Calculated properties

crystal & case & method & remark & result \\
\hline
suspended 8-cation-layer-thick membrane cut parallel to the (011) plane of polar orthorhombic HfO2 (Pmn2_1) & indexed on a 3.4 × 5.1 × 3.8 Å cell, bare, faces named by its polarization as cut & r2SCAN+rVV10 & not checked against measurements; the film left that phase as it relaxed, and what it became depends on the search; the phase may yet survive in DFT; a lower form may have been missed & effective coordination number (ECoN) of cation layer 1 from the positive polar face 5.8; effective coordination number (ECoN) of cation layer 2 from the positive polar face 6.7; effective coordination number (ECoN) of cation layer 3 from the positive polar face 6.7; effective coordination number (ECoN) of cation layer 4 from the positive polar face 6.7; effective coordination number (ECoN) of cation layer 5 from the positive polar face 6.7; effective coordination number (ECoN) of cation layer 6 from the positive polar face 6.7 \\
unsupported 6-cation-layer ZrO2 (001) slab cleaved from the tetragonal P42/nmc phase & indexed on a 3.6 × 3.6 × 5.2 Å cell, with 2 H2O taken up on each face per 26 Å² cell & r2SCAN+rVV10 & not checked against measurements; the film left that phase as it relaxed, and what it became depends on the search & effective coordination number in cation layer 1 from the surface, averaged over both faces 6.5; effective coordination number in cation layer 2 from the surface, averaged over both faces 6.6; effective coordination number in cation layer 3 from the surface, averaged over both faces 6.6 \\
free-standing (010) slab of polar orthorhombic (Pca21) Hf0.5Zr0.5O2 with 4 cation layers & polar axis c, Hf and Zr in alternate planes, in-plane lattice relaxed, with areas as cut, bare & r2SCAN+rVV10 & not checked against measurements & effective coordination number in cation layer 1 from the surface, averaged over both faces 5.4; effective coordination number in cation layer 2 from the surface, averaged over both faces 6.8 \\